{"formula": "Zn6AgTi", "sg": "P4/mmm, #123", "case": "substitutional Au impurity at the Zn site (next to 2 Ag, 2 Ti and 8 Zn), 1-in-24 replacement", "xc": "r2SCAN+SOC", "remark": "doubtful: it includes the strain energy of another functional's geometry", "substitution energy [eV]": -0.53}
{"formula": "ordered Sn0.25Ge0.5625Si0.1875", "sg": "P1, #1", "case": "substitutional Ga impurity at the Ge site (site 7 of 9), 1-in-18 replacement", "xc": "N12", "substitution energy [eV]": 0.10}
{"formula": "Fe3MoHf2", "sg": "R-3m, #166", "case": "substitutional Re impurity at the Mo site, 1-in-4 replacement", "xc": "PBEsol", "remark": "not the ground state", "substitution energy [eV]": -0.38}
{"formula": "V2Sr2O7", "sg": "C2/m, #12", "case": "substitutional Ta impurity at the vanadium site, 1-in-6 replacement", "xc": "vdW-DF3-opt1", "remark": "doubtful: it includes the strain energy of another functional's geometry", "substitution energy [eV]": -0.82}
{"formula": "Sn3Si4C3", "sg": "P1, #1", "case": "substitutional B impurity at the C site (site 3 of 3), 1-in-9 replacement", "xc": "PBEsol", "substitution energy [eV]": -0.55}
{"formula": "Pd4LaCa3", "sg": "P4/mmm, #123", "case": "substitutional Ba impurity at the La site, 1-in-4 replacement", "xc": "PET-MAD-S 1.6 (machine-learned potential)", "substitution energy [eV]": 0.71}
{"formula": "Al4Zn3Ba", "sg": "P4/mmm, #123", "case": "substitutional Pb impurity at the Al site, 1-in-16 replacement", "xc": "HSE06", "substitution energy [eV]": 0.25}
{"formula": "Ga6PSb5", "sg": "Pmm2, #25", "case": "substitutional Al impurity at the Ga site (site 3 of 4), 1-in-24 replacement", "xc": "r2SCAN", "substitution energy [eV]": -0.04}
{"formula": "Rh4MgSr2As3", "sg": "C222, #21", "case": "substitutional Ag impurity at the Rh site (site 2 of 3), 1-in-12 replacement", "xc": "r2SCAN", "substitution energy [eV]": 1.44}
{"formula": "HfCoGe2", "sg": "P4/nmm", "case": "Ti substituting for Hf, 1 in 8", "xc": "PET-OMat-S (machine-learned potential)", "substitution energy [eV]": 0.36}
{"formula": "ordered Hf0.25Zr0.25Ti0.5S2", "case": "substitutional Sc impurity at the Ti site in a sheet, 1-in-6 replacement", "xc": "PET-MAD-S 1.6 (machine-learned potential)", "substitution energy [eV]": -0.58}
{"formula": "AlPt2", "sg": "Pnma, #62", "case": "substitutional Sn impurity at the Al site, 1-in-8 replacement", "xc": "MACE-MPA-0 (machine-learned potential)", "substitution energy [eV]": 1.72}
{"formula": "RbCu4Se3", "sg": "P4/mmm", "case": "Au substituting for Cu, 1 in 16", "xc": "r2SCAN+SOC", "remark": "doubtful: it includes the strain energy of another functional's geometry", "substitution energy [eV]": 0.62}
{"formula": "antiperovskite Sr3SnO", "sg": "Pm-3m", "case": "As substituting for Sn, 1 in 7", "xc": "PBEsol", "substitution energy [eV]": -0.02}
{"formula": "Ni3S4", "sg": "I4_1/amd, #141", "case": "substitutional Mn impurity at the Ni site (4-fold site), 1-in-12 replacement", "xc": "LAK", "remark": "doubtful: it includes the strain energy of another functional's geometry", "substitution energy [eV]": 0.79}
{"formula": "SnCdCu2Se2Te2", "sg": "Fmm2, #42", "case": "substitutional Ag impurity at the Cu site, 1-in-8 replacement", "xc": "r2SCAN", "substitution energy [eV]": 0.10}
{"formula": "Ti2CaO4", "sg": "Cmcm, #63", "case": "substitutional Se impurity at the O site (next to 2 Ca and 3 Ti), 1-in-24 replacement", "xc": "MACE-MPA-0 (machine-learned potential)", "substitution energy [eV]": 6.02}
{"formula": "L12 SnPd3", "case": "substitutional Au impurity at the Pd site, 1-in-24 replacement", "xc": "PBEsol", "substitution energy [eV]": 0.22}
{"formula": "HgCd2SeTe2", "sg": "C2, #5", "case": "substitutional Sb impurity at the Te site, 1-in-8 replacement", "xc": "PBEsol+D3(BJ)", "remark": "doubtful: it includes the strain energy of another functional's geometry", "substitution energy [eV]": 0.96}
{"formula": "Cu4RhTi", "sg": "F-43m, #216", "case": "substitutional Hf impurity at the Ti site, 1-in-4 replacement", "xc": "N12", "substitution energy [eV]": -0.67}
{"formula": "Zn6NbZr", "sg": "P4/mmm, #123", "case": "substitutional Ag impurity at the Zn site (next to 4 Nb and 8 Zn), 1-in-24 replacement", "xc": "vdW-DF-cx", "remark": "doubtful: it includes the strain energy of another functional's geometry", "substitution energy [eV]": 0.93}
{"formula": "AlAuPd2", "sg": "P4/mmm, #123", "case": "substitutional Cd impurity at the Pd site, 1-in-16 replacement", "xc": "r2SCAN", "remark": "doubtful", "substitution energy [eV]": 1.18}
{"formula": "cubic antiperovskite Ca3GeO", "case": "substitutional Cu impurity at the Ca site, 1-in-21 replacement", "xc": "AM05", "remark": "doubtful: it includes the strain energy of another functional's geometry", "substitution energy [eV]": 2.95}
{"formula": "Ti2Ge", "sg": "P4/nmm", "case": "Zr substituting for Ti (5-fold site), 1 in 16", "xc": "r2SCAN", "substitution energy [eV]": -0.35}